crystal & symmetry & case & theory & remark & result \\
\hline
Ba$_2$AlNbO$_6$ & Fm$\bar{3}$m & $\mathrm{v_{Nb}}$ & r2SCAN with HSE06 band edges & - & emission bandwidth at room temperature for electron capture by a center of charge -4 0.48 eV \\
ordered AgAlTe$_{1.5}$S$_{0.5}$ & C2 & $\mathrm{Cr_{Al}}$, in the growth that favours it most & r2SCAN+rVV10 with HSE06 band edges & - & defect formation energy of the +2 charge state for E$_F$ at the valence band edge 1.16 eV; defect formation energy of the +1 charge state for E$_F$ at the valence band edge 0.67 eV; defect formation energy of the 0 charge state for E$_F$ at the valence band edge 1.08 eV; defect formation energy of the -1 charge state for E$_F$ at the valence band edge 2.29 eV; defect formation energy of the -2 charge state for E$_F$ at the valence band edge 4.35 eV; defect formation energy of the -3 charge state for E$_F$ at the valence band edge 7.44 eV \\
4H-AlN & - & $\mathrm{Gd_{Al}}$, site 2a at 0 0 0 & r2SCAN with HSE06 band edges & - & emission bandwidth at room temperature for electron capture by a center of charge +1 0.56 eV \\
Ba$_6$SrZr(BO$_3$)$_6$ & R$\bar{3}$ & $\mathrm{La_{Sr}}$ & r2SCAN with HSE06 band edges & further charges may be stable & emission FWHM at room temperature for hole capture in charge state 0 0.75 eV \\
AgCuPO4 & Pbca & (010) surface, ending in AgCuO2 over O & DFT (r2SCAN) & - & local moment on the copper atoms nearest the surface 0.55 Bohr magnetons \\
AgCd$_2$GaSe$_4$ & I$\bar{4}$2m & $\mathrm{v_{Cd}}$ & r2SCAN+rVV10 with HSE06 band edges & further charges may be stable & N$_{unpaired}$ (q = -1) 1; N$_{unpaired}$ (q = -2) 0.00 \\
LiSnI$_4$ & C2/m & - & r2SCAN+rVV10 & - & exfoliation energy normalised by in-plane area 12.5 meV/Å^2; E$_{exfoliation}$ 64 meV atom⁻¹; interlayer binding energy for an energetically more favourable stacking 13.8 meV/Å^2; monolayer density of states at the Fermi level 0.61 per eV per atom; monolayer work function 5.70 eV \\
TiSe$_3$ & P2$_1$/m & $\mathrm{v_{Ti}}^{0}$, Ti-rich & r2SCAN+rVV10 & ends as Se on Ti's site beside a vacancy of Se & net moment change 0.0 Bohr magnetons \\
Y2AgCuO4 & P-6m2 & (0001) surface, ending in half a plane of Ag over O, from the bulk band edges & DFT (r2SCAN) & - & conduction band minimum below the vacuum level 1.36 eV \\
BaNb$_2$O$_6$ & Pbam & $\mathrm{H_{i}}$ & DD-RSH-CAM & - & (+/0) donor level above the valence band 4.65 eV; (+/0) donor level below the conduction band 0.48 eV; (0/-) acceptor level above the valence band 4.77 eV; (0/-) acceptor level below the conduction band 0.36 eV \\
monoclinic HfO$_2$ & P2$_1$/c & ($\mathrm{N_{O}}$ + $\mathrm{Ca_{Hf}}$) complex & DFT (r2SCAN) & - & lowest energy found at a separation of 4.6 Å relative to the nearest-neighbor pair (charge state -3) -0.39 eV; lowest energy found at a separation of 4.92 Å relative to the nearest-neighbor pair (charge state -3) -0.48 eV \\
NbPtGe & Pnma & (100) surface plane, Nb termination above Pt & DFT (r2SCAN) & - & work function 3.80 eV \\